With HSE06+rVV10 on r2SCAN+rVV10 geometries, we obtain for Pb adatom on free-standing 1H-MoS2 monolayer with a θ = 21.8° 5-7 tilt GB featuring Mo-Mo bonds (adatom at its adsorption site, supercell with 120 sheet atoms) (remark: the cell has a second, opposite boundary) a highest occupied molecular orbital (HOMO) energy with respect to the vacuum on the atom's side of the sheet of -5.56 eV and an absolute LUMO level on the vacuum scale, atom side of -4.87 eV.